## HfZrO4 (Pc), Al on Hf's site next to interstitial H, polar orthorhombic phase, Hf and Zr in alternate (001) planes, charge -2, C1 symmetry, atom: the defect's H, with 1 Zr, 5 O and 2 Hf as neighbours
r²SCAN results
on-site force constant along the stiffest axis (all other atoms fixed): 8.73 eV/Å²
second-largest eigenvalue of the single-atom Hessian (all other atoms frozen): 4.82 eV/Å²
self-force constant along the softest principal axis with the rest of the lattice frozen: 4.16 eV/Å²
EZP(H) − EZP(D) in the harmonic approximation: 67 meV

## Pca2_1 HfO2 (010) slab in vacuum (8 cation layers), polar axis c, bare
one-shot HSE06 on r²SCAN+rVV10 orbitals and geometries results
remark: this method missed its lab check; the k-mesh can miss a band edge
ionisation potential from the bulk valence band maximum averaged over the two faces: 8.58 eV

## H-covered Si(001)-2×1, neutral S atom on Si's site, 2.36 nm² cell
r²SCAN+rVV10 results
mean length of the S atom's bonds to the host (in the third atomic layer (between the dimer rows)): 2.32 Å
mean length of the S atom's bonds to the host (in the fourth atomic layer (between the dimer rows)): 2.49 Å
mean length of the S atom's bonds to the host (in the fourth atomic layer (under a dimer row)): 2.43 Å
average bond length between a S atom in the sixth atomic layer and its host neighbors: 2.46 Å
mean length of the S atom's bonds to the host (in the ninth atomic layer): 2.46 Å
mean length of the S atom's bonds to the host (in the top atomic layer, without that site's H): 2.32 Å

## α-cristobalite SiO2(101) surface with 4.9 single silanol groups per nm², Al atom (in C12H31AlN3; bonded to 3 N, and to O of the surface) of reacted Al(NEt2)3 (turned into C12H31AlN3 (with H from the slab, on O)), coverage 0.61 per nm²
r²SCAN on r²SCAN+rVV10 geometries results
remark: other products may be lower
ground-state QTAIM charge of Al: 2.42 e
Bader charge on Al in the core-hole state, including the charge of the hole: 2.77 e
adsorbate's uptake of Bader electrons in response to core ionisation (overstates the charge transfer): 0.16

## polar orthorhombic (Pca21) HfO2 with La on 6.25% of the cation sites, Sc on 6.25% of the cation sites and compensating vacancies on 3.12% of the O sites, stress-free, one quasi-random Hf28La2Sc2O62 cell
DFT-LDA results
mean static relative permittivity at constant strain: 22.1
static dielectric tensor component ε11 at fixed strain, with 1 along the long axis a: 20.0
static relative permittivity εr along the b axis at constant strain: 22.7
static dielectric tensor component ε33 at fixed strain, with 3 along the polar axis c: 23.7

## wurtzite AlN co-doped with Ca (25% of cation sites) and Hf (25% of cation sites), stress-free, one quasi-random Al24Ca12Hf12N48 cell
DFT-LDA results
remark: the same calculation in r2SCAN+rVV10 missed its lab check
kt^2: 33.1 %

## alpha-Al2O3 (R-3c), Au on Al's site, charge -2
r²SCAN results
remark: such values missed their lab check, which had only other elements
mean initial-state Al 2p binding energy shift of 3 atoms at 2.9 Å from the defect centre, relative to the pristine crystal: -0.89 eV
mean initial-state Al 2p binding energy shift of 3 atoms at 3.0 Å from the defect centre, relative to the pristine crystal: -0.73 eV
defect-induced change in the 2p binding energy of one aluminum atom 3.2 Å from the center of the defect (initial-state model, relative to the perfect crystal): -1.24 eV

## single Sc adatom on a free-standing pristine 1T-PtSe2 monolayer
RPBE on r²SCAN+rVV10 geometries results
remark: the same calculation in r2SCAN+rVV10 missed its lab check; may not be converged
energy at the top of the pass-through barrier, relative to the atom far from the sheet: -3.30 eV

## Si(100)-(2×1), with one H on each dimer atom, band of the Si-H stretch of SiH bonded to three Si (2 modes per cell) at the reacting site before the step Si-H* + HfCp(NMe2)3 → Si-Hf(C5H5)(NMe2)2* + HNMe2, 1.2 nm² cell
GGA-PBEsol results
intensity-weighted ⟨ν̃_harm⟩: 2095 cm⁻¹

## regular O atom near the interface of amorphous Al2O3 on ZnO(11-20), 3.5 Å into the amorphous Al2O3 from interface 2, total charge +1, reaction: O-H → H on another O, sought towards the channel's middle
r²SCAN + transition-state theory with a kT/h prefactor results
remark: one path at one site in one model; the bonds that change differ from those named; not checked against measurements
log10 of the reverse-reaction rate per second with zero-point vibrational energy correction, 125 °C: 3.3
log10 of the reverse-reaction rate per second with zero-point vibrational energy correction, 400 °C: 7.4

## CHCHCHCH adsorbate on Mo(110)
RPBE//rev-vdW-DF2 results
remark: the same calculation in rev-vdW-DF2 missed its lab check
formation energy relative to CH4(g) and H2(g): 3.77 eV

## C1 W2 (P-31m, no. 162), Co dopant on a W site
optB86b-vdW on r²SCAN geometries results
local magnetic moment on Co: 0.0 μ_B

## gaseous SiF4(C2H4)
PBE0-D3(BJ) results
total dipole moment: 0.45 D
highest occupied molecular orbital eigenvalue, ε_HOMO: -8.12 eV
theoretical HOMO–LUMO gap: 7.73 eV
zero-point vibrational energy (ZPVE): 169.4 kJ mol⁻¹
S°(298 K): 412 J/(mol K)
ω of the strongest IR band (harmonic): 1027 cm⁻¹

## RuAl (Pm-3m), F trapped at a vacancy of Ru, F next to 2 Al and 2 Ru
r²SCAN+rVV10 on rescaled r²SCAN geometries results
remark: not checked against measurements
binding energy of interstitial fluorine to the vacancy excluding ZPE (positive for attraction): 3.08 eV
trapping energy of interstitial fluorine at the vacancy (positive if trapping is favourable, including r2SCAN zero-point energy): 3.11 eV

## low-density a-InGaZnO4 (ρ = 5.24 g/cm³), O atom (bonded to 3 In at 2.05 to 2.13 Å), defect-free, quenched sample 8
r²SCAN with semicore states results
remark: such values missed their lab check; a learned potential made the glass
nuclear quadrupole coupling constant C_Q of ¹⁷O: 5.65 MHz

## Ge-for-Ga substitution in a freestanding monolayer of GaS
rev-vdW-DF2 results
remark: such values missed their lab check
trap level Et − Ev (0/+): 1.50 eV
trap depth Ec − Et (0/+): 0.93 eV
Fermi-level position of the +1/0 charge-state transition, with the vacuum level as zero: -4.94 eV
trap level Et − Ev (-/0): 2.05 eV
trap depth Ec − Et (-/0): 0.38 eV
Fermi-level position of the 0/-1 charge-state transition, with the vacuum level as zero: -4.40 eV

## β-Si3N4(0001) surface terminated with 6.0 NH2 and 6.0 NH per nm², band of the symmetric N-H stretch of weakly hydrogen-bonded NH2 bonded to Si (one mode per cell) at the reacting site after the step N-MoCl4* + NH3 → N-MoCl3(NH2)* + HCl (earlier: MoCl5 binds at N-H and loses Cl as HCl; one surface proton had also moved), 1.5 nm² cell
r²SCAN+rVV10 results
remark: the product may have lower forms
mean bond distance of the stretching bonds: 1.014 Å
bond-projected interatomic force constant in Cartesian coordinates: 41.1 eV/Å²
length of the H···N hydrogen bond: 2.22 Å

## clean TiN (100) facet, reaction Ru(tmm)(CO)3 → Ru(tmm)(CO)2* + CO* (Ru(tmm)(CO)3 = tricarbonyl(trimethylenemethane)ruthenium) at a full inhibitor layer of N,N-dimethylaniline (bound by PhNMe2 → C8H10N* + ½ H2; 2.2 per nm²), 1.78 nm² cell, gas at 10 Pa
transition-state theory on r²SCAN+rVV10 results
remark: not checked against measurements; with estimated vibrations
base-10 logarithm of the reverse rate coefficient in s⁻¹ at 250 °C: 5.1

## surface reaction CH3CH2CH2_ads → CH3CH2CH_ads + H_ads on single-crystal Ru(0001)
harmonic transition-state theory on RPBE//rev-vdW-DF2 results
decadic logarithm of the forward rate coefficient in s⁻¹ at 200 °C: 13.0
decadic logarithm of the forward rate coefficient in s⁻¹ at 300 °C: 13.1
decadic logarithm of the forward rate coefficient in s⁻¹ at 400 °C: 13.1
log10 of the reverse rate coefficient in s⁻¹ per surface site at 300 °C, for unit coverages of the reacting species: 7.0

## Mo1 P1 (P-6m2, no. 187), free-standing (0001) nanofilm (thickness 1.75 nm), 11 atomic layers, both faces Mo-terminated, with 5.5 O atoms/nm² adsorbed in an ordered layer on the top face
PBEsol on rescaled r²SCAN geometries results
remark: this method missed its lab check on elements' work functions
average work function of the top and bottom surfaces: 4.50 eV

## lithium interstitial in amorphous TaN, relaxed from the largest voids, mean over sites
r²SCAN results
remark: a learned potential made the glass
QB(Li), relaxed site: 0.86 e
atoms-in-molecules (AIM) volume of Li at its stable site: 3.0 Å3
magnetic moment of Li at rest: 0.0 μ_B
equilibrium distance between Li and the closest atom: 1.99 Å

## w-AlN:La with La at 8.33% of cation sites, (0001) film at -3% biaxial strain, one quasi-random Al44La4N48 cell
r²SCAN results
remark: not checked against measurements
unit-cell edge length a: 3.088 Å
unit-cell edge c: 5.176 Å

## 180° domain wall of (010) orientation in Hf0.125Zr0.875O2 in its polar orthorhombic Pca2_1 structure, with the tetragonal pattern kept and the polar layers in register, one random arrangement of 216 sites
HSE06 on r²SCAN+rVV10 geometries results
remark: not checked against measurements; a lower form on the path isn't counted
EDW: 263 mJ/m²
mean barrier for the wall to move one step, held flat (with oxygen staying in its cation tetrahedron): 20 mJ/m²

## Al3 V1 (103) surface (I4/mmm, no. 139), outer planes as cut: V/Al/Al/Al at depths of 0.0/0.6/1.1/1.7 Å, axes: 3.8 × 3.8 × 8.3 Å
RPBE//rev-vdW-DF2 results
remark: not checked against measurements
WF: 3.57 eV